* orthorhombic Au4Sn3Sb (space group Pmm2, #25): r2SCAN+D3(BJ)-ATM ΔHf -0.1 eV/atom
* monoclinic Cu6Pd2Sn3 (space group C2/m, #12): GGA-PBEsol ΔHf -0.1 eV/atom
* orthorhombic K4Pd2H6BrCl (space group Imm2, #44): GGA-PBEsol ΔHf -0.6 eV/atom
* monoclinic Mg3HfTi2N6 (space group C2/m, #12): PET-OMAD-S+D3(BJ) (machine-learned potential) ΔHf -1.6 eV/atom
* monoclinic CdHgZn2Te4 (space group Pm, #6): GAM ΔHf -0.2 eV/atom
* Pd4BiAs3 (space group Imm2): GGA-PBEsol ΔHf -0.3 eV/atom
* TaNb2Mo3 (space group P4/mmm): r2SCAN-L (remark: doubtful: it includes the strain energy of another functional's geometry) ΔHf -0.2 eV/atom
* hexagonal Ta2MoN3 (space group P-6m2, #187): SCAN+rVV10 (remark: doubtful: it includes the strain energy of another functional's geometry) ΔHf -1.0 eV/atom
* tetragonal ScW (space group P4/nmm, #129): SG4 (remark: doubtful: it includes the strain energy of another functional's geometry) ΔHf 0.1 eV/atom
* orthorhombic TaMoW2B2 (space group Cmmm, #65): PET-OMat-S (machine-learned potential) ΔHf -0.4 eV/atom
* orthorhombic CrMoFe (space group Cmmm, #65): MACE-MPA-0 (machine-learned potential) ΔHf 0.1 eV/atom
* monoclinic La6Pd3PtGe4 (space group C2, #5): GGA-PBEsol ΔHf -0.9 eV/atom
* Pd2NiSn4 (space group R-3m): r2SCAN meta-GGA ΔHf -0.3 eV/atom
* cubic RhNiCuZn (space group F-43m, #216): MACE-MPA-0 (machine-learned potential) ΔHf -0.1 eV/atom
* cubic Cr4Ru8Be3Sn (space group Pm-3m, #221): GGA-PBEsol ΔHf 0.0 eV/atom
* triclinic Pb4Sn2Mg2Te7S (space group P1, #1): PET-OMAD-S (machine-learned potential) ΔHf -0.5 eV/atom
* tetragonal CsKPdH2 (space group I4mm, #107): HSE06 hybrid DFT ΔHf -0.3 eV/atom
* triclinic Ta8PdPt (space group P-1, #2): PET-MAD-S 1.6 (machine-learned potential) ΔHf -0.2 eV/atom
* hexagonal SrPdSb (space group P63/mmc, #194): BEEF-vdW (remark: doubtful: it includes the strain energy of another functional's geometry) ΔHf -0.9 eV/atom
* orthorhombic In3GaSc2P6 (space group C222, #21): HSE06 hybrid DFT ΔHf -0.6 eV/atom
* monoclinic Sr2Pd6Sn (space group C2/m, #12): r2SCAN+rVV10 ΔHf -0.6 eV/atom
* tetragonal La4Ag2O (space group I4/mmm, #139): GGA-PBEsol ΔHf -0.9 eV/atom
* monoclinic Mn3Co2IrSi6 (space group C2/m, #12): HSE06 hybrid DFT ΔHf 0.0 eV/atom
* monoclinic Ba2N2Cl (space group C2/c, #15): vdW-DF-C09 (remark: doubtful: it includes the strain energy of another functional's geometry) ΔHf -1.7 eV/atom